Calculated properties

ZrOs in Pm$\bar{3}$m
functional: DFT (r2SCAN)
density ρ: 13.33 g/cm3
decomposition energy (negative if stable): -114 meV per atom
energy of cohesion: 7.53 eV/atom
N(E$_{F}$): 0.18 per eV per atom

CdSnI$_{4}$ in P$\bar{3}$m1, interstitial hydrogen atom ($\mathrm{H_{i}}$)
functional: r²SCAN+rVV10, against HSE06's band edges
donor depth below E$_{c}$: 1.38 eV
acceptor transition level relative to the valence band maximum: 0.88 eV
distance of the deepest charge transition level from the closer band edge: 0.88 eV
E$_{f}$(H_i⁺, E$_{F}$ = E$_{VBM}$): 1.10 eV

LiPd$_{4}$ in I4/m
functional: DFT (r2SCAN)
bulk elastic modulus: 143 GPa

Y6Nb3C8 in P-31m, (2-1-12) surface
functional: DFT (r2SCAN)
WF: 3.35 eV

Ho$_{14}$Si$_{4}$As$_{13}$ in P$\bar{3}$m1, compare: mixture
functional: DFT (LDA)
remark: 4f levels left out
DFT-LDA atomic volume: 21.89 A^3/atom
E$_{f}$ (LDA): -1.369 eV/atom

ThAgPO in R$\bar{3}$m
functional: DFT (r2SCAN)
shear modulus G: 59 GPa
elastic modulus: 152 GPa

GeSiB$_{5}$ in C2, (31$\bar{1}$) face
functional: DFT-PBEsol
remark: may be polar
surface energy per unit area: 2.31 J/m²

Hg$_{2}$Ta$_{2}$O$_{7}$ in Imma
functional: hybrid DFT (HSE06)
computed smallest direct band-gap energy E$_{g}$,dir: 2.02 eV
computed band gap including spin-orbit coupling: 1.99 eV
density ρ: 10.11 g/cm3
decomposition energy (negative if stable): 38 meV per atom
measured: Hg2Ta2O7 (Fd-3m): band gap = 1.8 eV

MgIr$_{3}$O$_{6}$ in P2$_{1}$
functional: DFT (r2SCAN)
volume per atom: 10.3 A^3/atom

SnGe6Si in P-42m
functional: hybrid DFT (HSE06)
total magnetic moment per atom: 0.00 μB/atom

Ag$_{2}$SiAs$_{2}$ in I$\bar{4}$2d
functional: r²SCAN+rVV10
density ρ: 6.44 g/cm3
decomposition energy (negative if stable): 63 meV per atom
energy of cohesion: 3.46 eV/atom

WB2O6 in P21212, (001) surface
functional: r²SCAN+U+rVV10
surface energy per unit area: 0.39 J/m²